DFT results

| crystal | symmetry | method | remark | formation energy per atom [eV/atom] |
|---|---|---|---|---|
| Ba$_2$InSr | P4mm | hybrid DFT (HSE06) | - | -0.23 |
| Ba2AuSb | R-3m | hybrid DFT (HSE06) | - | -1.04 |
| GaHgSe$_2$ | R$\bar{3}$m | MS2 | doubtful: it includes the strain energy of another functional's geometry | -0.30 |
| ordered Cd$_{0.25}$Hg$_{0.75}$S$_{0.25}$Te$_{0.75}$ | Amm2 | GAM | - | -0.11 |
| S$_4$WZr | Cm | optB86b-vdW | - | -1.16 |
| Se$_6$Sn$_2$Ti | C2/m | DFT (LDA) | doubtful: it includes the strain energy of another functional's geometry | -0.50 |
| Cl$_4$K$_2$Te | I4/mmm | hybrid DFT (HSE06) | doubtful: it includes the strain energy of another functional's geometry | -1.40 |
| InAlS2 | C2/c | DFT (r2SCAN) | - | -0.97 |